r²SCAN gives Al₆IrRh in #12 a formation energy from the elements of -0.73 eV atom⁻¹.
PBEsol gives Mn8Al7As in I4/mmm (close pair) a DOS within ~0.4 eV of EF of 0.955 states/eV per atom, a spin polarization near the Fermi level of -74.49 %, a total spin magnetic moment of the cell of 24.92 μB and a maximum local spin moment of 1.857 μB.
PET-MAD-S 1.6 (machine-learned potential) predicts that Au₆ScZr₂ in #12 has a volume of 18.8 Å^3/atom.
PBEsol gives Al₄As₆GaIn in #8 a formation energy from the elements of -0.36 eV atom⁻¹.
rev-vdW-DF2 gives the (100) face of AgBaBiS₃ in #11 (8.2 Å thick layer) an ionization potential of 5.00 eV.
HSE06 predicts that the (112̄0) face of MoTa₇ in #166 (4.6 Å thick layer) has a calculated band-gap energy of 0.00 eV.
EAM (force field) predicts that Ag2Cu7 in C2/m (remark: without LO-TO splitting) has a highest optical phonon frequency at Γ of 258 cm^-1.
PBEsol gives Sc2Co2Zn in Immm (remark: without LO-TO splitting) a highest optical phonon frequency at Γ of 277 cm^-1.